Simulation summary

uncovered Cu(111) compared with a SiOCH surrogate, methylated amorphous SiO2 carrying 2.8 Si-bound CH3 and 1.4 OH per nm², initial uptake of bis(ethylcyclopentadienyl)ruthenium after the inhibitor acetylacetone (enol) (100 Pa; a layer with a one-molecule gap in each cell wherever it stays), at 10 Pa precursor by transition-state theory on rev-vdW-DF2//r2SCAN+rVV10 (no better than guessing on published processes) (remark: this method missed its lab check on sticking probabilities; first steps on ideal surfaces, not a film's selectivity; one patch of a glass that a learned potential made; the limits are for a further step that takes 1 s or no time; the slab may have a lower form; this approach missed its lab check on selectivity; uptake on Cu(111) may be too high; uptake on SiOCH may be too high) → minimum log10 ratio of the uptake rate on Cu(111) to that on SiOCH at 150 °C 12.1, minimum log10 ratio of the uptake rate on Cu(111) to that on SiOCH at 250 °C 11.2, minimum log10 ratio of the uptake rate on Cu(111) to that on SiOCH at 350 °C 8.9, upper limit of log10 of the uptake rate on Cu(111) over that on SiOCH at 150 °C 17.2, upper limit of log10 of the uptake rate on Cu(111) over that on SiOCH at 250 °C 13.0, upper limit of log10 of the uptake rate on Cu(111) over that on SiOCH at 350 °C 10.4